Computed values

PBE gives neutral antisite manganese on the arsenic sublattice (next to 6 Mn and 3 Pd) in MnPdAs (P31m) (27-atom simulation cell, with respect to the elemental phases) an energy of formation of 2.00 eV.

LDA predicts that a neutral zinc interstitial in Zn3S2Se (P3m1) (36-atom simulation cell, with respect to the elemental phases) has an energy of formation of 3.04 eV.